According to collision-limit rate theory on PW6B95-D3(BJ)//ωB97X-D3(BJ), the gas-phase reaction Ti(NH2)3I + NH3 → Ti(NH2)4 + HI (remark: the same calculation in ωB97M-V missed its lab check on rates; no saddle was found, and the real rate may be far lower) has a log10 of an upper limit on the rate constant (cm³ molecule⁻¹ s⁻¹) at 100 °C in the high-pressure limit of -22.7, a log10 of an upper limit on the rate constant (cm³ molecule⁻¹ s⁻¹) at 200 °C in the high-pressure limit of -19.8, a log10 of an upper limit on the rate constant (cm³ molecule⁻¹ s⁻¹) at 300 °C in the high-pressure limit of -17.8 and a log10 of an upper limit on the rate constant (cm³ molecule⁻¹ s⁻¹) at 400 °C in the high-pressure limit of -16.4.

At the collision-limit rate theory on ωB97M-V//ωB97X-D3(BJ) level, the gas-phase abstraction Rh(EtCp)(chd) + Br → Rh(cyclo[C(CH2CH2)CHCHCHCH])(chd) + HBr (chd: 1,3-cyclohexadiene) (remark: not checked against measurements; no saddle was found, and the real rate may be far lower) shows a log10 of an upper limit on the rate constant (cm³ molecule⁻¹ s⁻¹) at 100 °C in the high-pressure limit of -16.8, a log10 of an upper limit on the rate constant (cm³ molecule⁻¹ s⁻¹) at 200 °C in the high-pressure limit of -14.8, a log10 of an upper limit on the rate constant (cm³ molecule⁻¹ s⁻¹) at 300 °C in the high-pressure limit of -13.5 and a log10 of an upper limit on the rate constant (cm³ molecule⁻¹ s⁻¹) at 400 °C in the high-pressure limit of -12.6.

At the collision theory for hard spheres 5 Å across level, the gas-phase protolysis Hf(N(CH3)2)3Cp + HCOOH → Hf(N(CH3)2)2(HCOO)Cp + HN(CH3)2 (remark: not checked against measurements; no saddle was found, and the real rate may be far lower) shows a log10 of an upper limit on the rate constant (cm³ molecule⁻¹ s⁻¹) at 100 °C in the high-pressure limit of -9.5, a log10 of an upper limit on the rate constant (cm³ molecule⁻¹ s⁻¹) at 200 °C in the high-pressure limit of -9.4, a log10 of an upper limit on the rate constant (cm³ molecule⁻¹ s⁻¹) at 300 °C in the high-pressure limit of -9.4 and a log10 of an upper limit on the rate constant (cm³ molecule⁻¹ s⁻¹) at 400 °C in the high-pressure limit of -9.3.

According to collision-limit rate theory on ωB97M-V//ωB97X-D3(BJ), the vapor-phase ligand metathesis of Ga(C2H5)F2 with Zn(C2H5)2 giving Ga(C2H5)2F and Zn(C2H5)F (remark: not checked against measurements; no saddle was found, and the real rate may be far lower; the pair may be trapped as a complex) has a log10 of an upper limit on the rate constant (cm³ molecule⁻¹ s⁻¹) at 100 °C in the high-pressure limit of -9.6, a log10 of an upper limit on the rate constant (cm³ molecule⁻¹ s⁻¹) at 200 °C in the high-pressure limit of -9.6, a log10 of an upper limit on the rate constant (cm³ molecule⁻¹ s⁻¹) at 300 °C in the high-pressure limit of -9.5 and a log10 of an upper limit on the rate constant (cm³ molecule⁻¹ s⁻¹) at 400 °C in the high-pressure limit of -9.5.

According to collision-limit rate theory on ωB97M-V//ωB97X-D3(BJ), the vapor-phase ligand metathesis of TiH3F with AlH3 giving TiH4 and AlH2F (remark: not checked against measurements; no saddle was found, and the real rate may be far lower; the pair may be trapped as a complex) has a log10 of an upper limit on the rate constant (cm³ molecule⁻¹ s⁻¹) at 100 °C in the high-pressure limit of -17.1, a log10 of an upper limit on the rate constant (cm³ molecule⁻¹ s⁻¹) at 200 °C in the high-pressure limit of -15.4, a log10 of an upper limit on the rate constant (cm³ molecule⁻¹ s⁻¹) at 300 °C in the high-pressure limit of -14.3 and a log10 of an upper limit on the rate constant (cm³ molecule⁻¹ s⁻¹) at 400 °C in the high-pressure limit of -13.5.

At the collision-limit rate theory on PBE0-D3(BJ)//ωB97X-D3(BJ) level, the gas-phase reaction AlF3 + CH3CH2OH → Al(CH3CH2O)F2 + HF (remark: the same calculation in ωB97M-V missed its lab check on rates; no saddle was found, and the real rate may be far lower; the pair may be trapped as a complex) shows a log10 of an upper limit on the rate constant (cm³ molecule⁻¹ s⁻¹) at 100 °C in the high-pressure limit of -14.9, a log10 of an upper limit on the rate constant (cm³ molecule⁻¹ s⁻¹) at 200 °C in the high-pressure limit of -13.8, a log10 of an upper limit on the rate constant (cm³ molecule⁻¹ s⁻¹) at 300 °C in the high-pressure limit of -13.0 and a log10 of an upper limit on the rate constant (cm³ molecule⁻¹ s⁻¹) at 400 °C in the high-pressure limit of -12.5.

At the collision-limit rate theory on PW6B95-D3(BJ)//ωB97X-D3(BJ) level, the vapor-phase ligand metathesis of NiCl2 with Ga(CH3)3 giving Ni(CH3)Cl and Ga(CH3)2Cl (remark: not checked against measurements; no saddle was found, and the real rate may be far lower; the pair may be trapped as a complex) shows a log10 of an upper limit on the rate constant (cm³ molecule⁻¹ s⁻¹) at 100 °C in the high-pressure limit of -9.7, a log10 of an upper limit on the rate constant (cm³ molecule⁻¹ s⁻¹) at 200 °C in the high-pressure limit of -9.6, a log10 of an upper limit on the rate constant (cm³ molecule⁻¹ s⁻¹) at 300 °C in the high-pressure limit of -9.5 and a log10 of an upper limit on the rate constant (cm³ molecule⁻¹ s⁻¹) at 400 °C in the high-pressure limit of -9.5.

At the collision theory for hard spheres 5 Å across level, the gas-phase abstraction SiH(N(CH3)2)3 + F → SiH(N(CH2)(CH3))(N(CH3)2)2 + HF (remark: not checked against measurements; no saddle was found, and the real rate may be far lower) shows a log10 of an upper limit on the rate constant (cm³ molecule⁻¹ s⁻¹) at 100 °C in the high-pressure limit of -9.3, a log10 of an upper limit on the rate constant (cm³ molecule⁻¹ s⁻¹) at 200 °C in the high-pressure limit of -9.2, a log10 of an upper limit on the rate constant (cm³ molecule⁻¹ s⁻¹) at 300 °C in the high-pressure limit of -9.2 and a log10 of an upper limit on the rate constant (cm³ molecule⁻¹ s⁻¹) at 400 °C in the high-pressure limit of -9.1.